We ran hybrid DFT (HSE06) on MgLaNiSi2 (space group I-4m2) and found that its atomic volume is 18.3 Å³ per atom.
We ran PBEsol+DMFT on YTi2N3 (space group I4/mmm) (at 6 GPa) and found that its largest persistent d-electron local moment in the paramagnet is 0.122 Bohr magnetons, its largest unscreened (instantaneous) d-shell local moment is 1.417 Bohr magnetons and its effective mass enhancement is 1.202.
We ran PET-OMat-S+D3(BJ) (machine-learned potential) on monoclinic C₂H₃AgClN (space group P2₁/m) and found that its lowest zone-centre optic mode frequency (negative when imaginary) is 30.24 cm^-1.
We ran hybrid DFT (HSE06) on trigonal Pb₃Zn₃Se₅Te (space group P3m1) and found that its electron effective mass m* is 0.82 m_e.
We ran DFT (PBEsol) on orthorhombic LaYPd₂ (space group Amm2) and found that its K_0 is 83 GPa.
We ran RPA@r2SCAN on tetragonal YZrC₂ (space group P4/mmm) and found that its enthalpy of formation is -0.51 eV atom⁻¹.
When trigonal Ti₃MoSi₂ (space group P3̄m1) is calculated with revTPSS (remark: doubtful: it includes the strain energy of another functional's geometry), the enthalpy of formation is -0.66 eV atom⁻¹.
We ran r2SCAN+D3(BJ)-ATM on stannite Ag2ZnSiSe4 (space group I-42m) (remark: without LO-TO splitting) and found that its maximum zone-center phonon frequency (no LO-TO splitting) is 415 cm^-1.
When rhombohedral MgSiSe₃ (space group R3̄) is calculated with PET-OMat-S (machine-learned potential), the atomic volume is 21.7 Å³ per atom.
We ran rVV10 on rhombohedral Ca₂AsPS₆ (space group R3) and found that its lowest zone-centre optic mode frequency (negative when imaginary) is 42.06 cm^-1.
We ran DFT-LDA on 4Hb-TaS₂ (space group P6₃/mmc) (ε_biax = -1.5% in the (112̄0) plane) and found that its DOS within ~0.4 eV of E_F is 0.520 states/eV per atom.
When RbNaPH (space group P3m1) is calculated with hybrid DFT (HSE06), the electron effective mass m* is 0.29 m_e.
When cubic Ca₂ZnGa (space group Fm3̄m) is calculated with PET-OMat-S (machine-learned potential) (remark: without LO-TO splitting), the maximum zone-center phonon frequency (no LO-TO splitting) is 184 cm^-1.
When tetragonal MgAl₈ (space group I4/mmm) is calculated with WC (remark: doubtful), the DOS within ~0.2 eV of E_F is 0.372 states/eV per atom.
We ran DFT (r2SCAN) on cubic LiMgPtBi (space group F4̄3m) and found that its atomic volume is 18.4 Å³ per atom.
When CdZn4Se2Te3 (space group R3m) is calculated with rMS-RPBEl, the hole effective mass (harmonic mean over directions) is 0.215 m_e.
When trigonal CaPr₂S₃ (space group P3̄m1) is calculated with TASK, the magnetic moment is 0.89 Bohr magnetons per atom.
We ran HSE12 on rhombohedral Na₂PbCdCl₆ (space group R3) (uniaxially strained by +1% along [11̄00]) and found that its calculated electronic band gap is 4.91 eV.
We ran SCAN0 on monoclinic In₂Ga₂S₅Se (space group C2) (uniaxially strained by -1.5% along [100]) and found that its calculated electronic band gap is 1.96 eV.
When monoclinic Al₃Tl₂P₃S₃ (space group Pm) is calculated with hybrid DFT (HSE06), the lowest zone-centre optic mode frequency (negative when imaginary) is 31.47 cm^-1.
When Sc4SiSe3 (space group I4/mmm) (-1% uniaxial strain along [100]) is calculated with DFT (r2SCAN), the atomic volume is 20.3 Å³ per atom.
When trigonal Cd₄Zn₂S₃Se₃ (space group P3m1) is calculated with MACE-MPA-0 (machine-learned potential), the K_0 is 48 GPa.
When SbBr3 (space group P-1) (at 3 GPa) is calculated with HSE06+D3(BJ) (remark: without LO-TO splitting), the maximum zone-center phonon frequency (no LO-TO splitting) is 212 cm^-1.
We ran DFT (r2SCAN) on chalcopyrite LiAlTe₂ and found that its lowest zone-centre optic mode frequency (negative when imaginary) is 54.53 cm^-1, its isotropic average of the lattice thermal conductivity tensor at 300 K is 6.899 W/(m K), its phonon thermal conductivity perpendicular to the c-axis at 300 K is 6.156 W/(m K), its c-axis lattice thermal conductivity at 300 K is 8.385 W/(m K) and its average lattice thermal conductivity of the isotopically pure crystal at 300 K is 7.192 W/(m K).